{"compound": "Ti3Co2Al3", "space_group": "P-62m", "system": "(10-10) surface plane, film thickness 17.4 Å", "method": "r2SCAN", "specific surface energy [J m-2]": 2.6}
{"compound": "InSbS", "space_group": "Cm", "system": "two-dimensional crystal, 1L", "method": "rev-vdW-DF2", "cleavage energy Ecl [J m-2]": 0.6}
{"compound": "NaNiAsO4", "space_group": "P-1", "system": "neutral vacant O site (3-fold site), 42-site supercell", "method": "N12-SX", "calculated largest gap near EF [eV]": 3.272, "calculated E_LUMO − E_HOMO [eV]": 3.272, "net magnetic moment of the simulation cell (spin only) [Bohr magnetons]": 12, "largest atomic spin magnetic moment [Bohr magnetons]": 1.720}
{"compound": "Fe9Al8In4", "space_group": "P1", "method": "HSE03", "remark": "doubtful: it includes the strain energy of another functional's geometry", "ΔH_mix relative to Fe3Al4 (C2/m) and Fe3In4 (C2/m) [meV/atom]": 43.50}
{"compound": "TaMo3S6Se2", "space_group": "P-6m2", "system": "Cl substituting for S (site 3 of 3), 1 in 18", "method": "GFN1-xTB (tight binding)", "remark": "doubtful: it relaxed to a cell whose proportions differ from the given one's by over 8%", "average DOS within approximately ±0.4 eV of the Fermi level [states/eV per atom]": 0.348}
{"compound": "Zr2Ni2GeSb", "space_group": "Fdd2", "system": "Hf substitutional on Zr, sublattice concentration 1/8", "method": "PBEsol", "substitution energy [eV]": 0.2}
{"compound": "LaYCu2Si2", "system": "(11-20) surface slab, ≈8-Å-thick layer with the outermost Cu substituted by Ni, indices in the ordered crystal's lattice basis", "method": "PBEsol", "work function Φ [eV]": 3.5}
{"compound": "Sn5Se7", "space_group": "C2/m", "method": "PBEsol", "ΔEf [eV/atom]": -0.4}
{"compound": "SrScIn", "space_group": "P4/nmm", "system": "(100) surface plane, film thickness 4.9 Å", "method": "HSE06", "remark": "doubtful: it includes the strain energy of another functional's geometry", "specific surface energy [J m-2]": 0.8}
{"compound": "GaAl5As3Sb3", "space_group": "Pm", "method": "HSE06", "calculated largest gap near EF [eV]": 1.451, "calculated E_LUMO − E_HOMO [eV]": 1.451}
{"compound": "CoSi4", "space_group": "I4/mmm", "system": "Pd substitutional on Co, sublattice concentration 1/5", "method": "r2SCAN+rVV10", "average DOS within approximately ±0.4 eV of the Fermi level [states/eV per atom]": 0.250}
{"compound": "FePO4", "space_group": "C2", "method": "PBEsol+DMFT", "long-time d-shell moment in the paramagnet (maximum over sites) [Bohr magnetons]": 4.704, "maximum equal-time d-shell moment [Bohr magnetons]": 4.731}